Calculated properties

## defective monoclinic ZrO2 (P21/c) containing non-charge-compensated O vacancies, 1.56% of O sites, stress-free, Zr32O63 cell
LDA results
remark: not checked against measurements
energy above the polar orthorhombic phase (Pca2_1): -33.3 meV per formula unit

## antipolar Hf0.5Zr0.5O2 (orthorhombic, Pbca, No. 61) with site occupancies of 6.25% V (cation) and 3.12% N (anion), stress-free, one quasi-random Hf15Zr15V2O62N2 cell
LDA results
remark: not checked against measurements
energy above the polar orthorhombic phase (Pca2_1): -11.0 meV per formula unit

## (La, Mo)-codoped t-HfO2 (P42/nmc) with dopants on 6.25% and 3.12% of cation sites, respectively, stress-free, one quasi-random Hf29La2MoO64 cell
r2SCAN results
remark: the same calculation in r2SCAN+rVV10 missed its lab check; the tetragonal cell is distorted, and is tetragonal only on average
energy above the polar orthorhombic phase (Pca2_1): 28.7 meV per formula unit

## charge-compensated In-doped tetragonal ZrO2 (P42/nmc) with In on 6.25% of cation sites and vacancies on 1.56% of O sites, stress-free, one quasi-random Zr30In2O63 cell
PBEsol results
remark: the same calculation in r2SCAN+rVV10 missed its lab check
energy above the polar orthorhombic phase (Pca2_1): 12.8 meV per formula unit

## non-polar orthorhombic (Pbcn) HfO2 with Al on 6.25% of the cation sites and compensating vacancies on 1.56% of the O sites, with the dopants filling adjacent cation planes in turn, normal to the polar phase's c axis, stress-free, Hf30Al2O63 cell
HSE06 on r2SCAN+rVV10 geometries results
remark: not checked against measurements
energy above the polar orthorhombic phase (Pca2_1): -7.4 meV per formula unit

## monoclinic (P21/c) ZrO2 with Y on 6.25% of the cation sites, Si on 3.12% of the cation sites and compensating vacancies on 1.56% of the O sites, stress-free, one quasi-random Zr29Y2SiO63 cell
PBEsol results
remark: not checked against measurements
energy above the polar orthorhombic phase (Pca2_1): -38.7 meV per formula unit

## non-polar orthorhombic (Pbcn) HfO2 with uncompensated vacancies on 3.12% of the O sites, stress-free, Hf32O62 cell
r2SCAN results
remark: not checked against measurements
energy above the polar orthorhombic phase (Pca2_1): 50.7 meV per formula unit

## (Ga, Ta)-codoped t-Hf0.5Zr0.5O2 (P42/nmc) with dopants on 12.5% and 12.5% of cation sites, respectively, stress-free, one quasi-random Hf12Zr12Ga4Ta4O64 cell
PBEsol results
remark: the same calculation in r2SCAN+rVV10 missed its lab check
energy above the polar orthorhombic phase (Pca2_1): -6.8 meV per formula unit

## tetragonal P42/nmc HfO2 with Sc substituting 3.12% of the cation sites and F substituting 1.56% of the anion sites, stress-free, one quasi-random Hf31ScO63F cell
r2SCAN+rVV10 results
remark: this method missed its lab check
energy above the polar orthorhombic phase (Pca2_1): 83.2 meV per formula unit

## tetragonal (P42/nmc) Hf0.5Zr0.5O2 with Ga on 3.12% of the cation sites, Sc on 3.12% of the cation sites and compensating vacancies on 1.56% of the O sites, stress-free, one quasi-random Hf15Zr15GaScO63 cell
LDA results
remark: the same calculation in r2SCAN+rVV10 missed its lab check
energy above the polar orthorhombic phase (Pca2_1): 9.0 meV per formula unit

## antipolar o-HfO2 (Pbca) with 12.5% In cation substitution compensated by 3.12% vacancies on the O sublattice, stress-free, one quasi-random Hf28In4O62 cell
r2SCAN results
remark: not checked against measurements
energy above the polar orthorhombic phase (Pca2_1): -11.2 meV per formula unit

## La,Sc-codoped m-HfO2 (P21/c), 6.25% La and 6.25% Sc per cation site, compensating V_O on 3.12% of O sites, stress-free, one quasi-random Hf28La2Sc2O62 cell
r2SCAN+rVV10 results
remark: not checked against measurements
energy above the polar orthorhombic phase (Pca2_1): -22.9 meV per formula unit

## charge-compensated Lu-doped tetragonal ZrO2 (P42/nmc) with Lu on 6.25% of cation sites and vacancies on 1.56% of O sites, stress-free, one quasi-random Zr30Lu2O63 cell
LDA results
remark: the same calculation in r2SCAN+rVV10 missed its lab check
energy above the polar orthorhombic phase (Pca2_1): -17.1 meV per formula unit

## tetragonal (P42/nmc) ZrO2 with Ge on 12.5% of the cation sites, with the dopants filling adjacent cation planes in turn, normal to the polar phase's a axis, stress-free, Zr28Ge4O64 cell
HSE06 on r2SCAN+rVV10 geometries results
remark: the same calculation in r2SCAN+rVV10 missed its lab check
energy above the polar orthorhombic phase (Pca2_1): 11.4 meV per formula unit

## Si-doped orthorhombic Pbcn Hf0.5Zr0.5O2 with 3.12% of cation sites doped, stress-free, one quasi-random Zr16Hf15SiO64 cell
PBEsol results
remark: not checked against measurements
energy above the polar orthorhombic phase (Pca2_1): 66.1 meV per formula unit

## monoclinic (P21/c) ZrO2 with La on 3.12% of the cation sites and Ta on 3.12% of the cation sites, stress-free, one quasi-random Zr30LaTaO64 cell
HSE06 on r2SCAN+rVV10 geometries results
remark: not checked against measurements
energy above the polar orthorhombic phase (Pca2_1): -51.3 meV per formula unit

## monoclinic (P21/c) ZrO2 with Lu on 18.8% of the cation sites and compensating vacancies on 4.69% of the O sites, stress-free, one quasi-random Zr26Lu6O61 cell
PBEsol results
remark: not checked against measurements; the polar phase is strongly distorted; the monoclinic phase is strongly distorted
energy above the polar orthorhombic phase (Pca2_1): -30.8 meV per formula unit

## non-polar orthorhombic HfO2 (space group Pbcn) doped with 3.12 cat.% Ni and charge-balanced by oxygen vacancies on 1.56% of oxygen sites, stress-free, one quasi-random Hf31NiO63 cell
r2SCAN results
remark: not checked against measurements
energy above the polar orthorhombic phase (Pca2_1): 32.9 meV per formula unit

## non-polar orthorhombic HfO2 (space group Pbcn) doped with 12.5 cat.% Al and charge-balanced by oxygen vacancies on 3.12% of oxygen sites, stress-free, one quasi-random Hf28Al4O62 cell
PBEsol results
remark: not checked against measurements; a more distorted form of the stress-free polar phase is lower
energy above the polar orthorhombic phase (Pca2_1): 17.0 meV per formula unit

## tetragonal P42/nmc Hf0.5Zr0.5O2 with La substituting 12.5% of the cation sites and F substituting 6.25% of the anion sites, stress-free, one quasi-random Hf14Zr14La4O60F4 cell
r2SCAN+rVV10 results
remark: this method missed its lab check; the tetragonal cell is distorted, and is tetragonal only on average
energy above the polar orthorhombic phase (Pca2_1): 13.1 meV per formula unit

## In,Nb co-doped antipolar orthorhombic Pbca Hf0.5Zr0.5O2 with 12.5% In and 12.5% Nb on the cation sites, stress-free, one quasi-random Hf12Zr12In4Nb4O64 cell
r2SCAN results
remark: not checked against measurements
energy above the polar orthorhombic phase (Pca2_1): -8.8 meV per formula unit

## antipolar orthorhombic (Pbca) Hf0.5Zr0.5O2 with Lu on 6.25% of the cation sites and Ta on 6.25% of the cation sites, stress-free, one quasi-random Hf14Zr14Lu2Ta2O64 cell
LDA results
remark: not checked against measurements
energy above the polar orthorhombic phase (Pca2_1): -16.1 meV per formula unit

## antipolar o-HfO2 (Pbca) with 6.25% Be cation substitution compensated by 3.12% vacancies on the O sublattice, stress-free, one quasi-random Hf30Be2O62 cell
r2SCAN+rVV10 results
remark: not checked against measurements
energy above the polar orthorhombic phase (Pca2_1): -4.6 meV per formula unit

## tetragonal (P42/nmc) Hf0.5Zr0.5O2 doped with Si on 6.25% of the cation sites, plus uncompensated vacancies on 3.12% of the O sites, stress-free, one quasi-random Hf15Zr15Si2O62 cell
r2SCAN results
remark: the same calculation in r2SCAN+rVV10 missed its lab check; the polar phase is strongly distorted; the tetragonal cell is distorted, and is tetragonal only on average
energy above the polar orthorhombic phase (Pca2_1): -5.9 meV per formula unit